Calculated properties

| Formula | Symmetry | Method | Remark | Magnetic moment [μB/atom] |
|---|---|---|---|---|
| Y2MnFeO6 | P21/c | HSEsol | the magnetic order is undecided | 0.10 |
| Cd2Sb2O7 | Fd-3m | hybrid DFT (HSE06) | - | 0.00 |
| PrMn2Si2C | P4/mmm | DFT (r2SCAN) | 4f moments left out | 0.00 |
| Sb4S5Cl2 | Pnma | r²SCAN+rVV10 | - | 0.00 |
| Ag2CdSiTe3Se | Cm | DFT (r2SCAN) | - | 0.00 |
| AgMgGaTe3 | Cc | DFT (r2SCAN) | - | 0.00 |
| Hf6Co8Be15 | Fm-3m | DFT (r2SCAN) | - | 0.15 |
| WTeSe | C2/m | r²SCAN+rVV10 | - | 0.00 |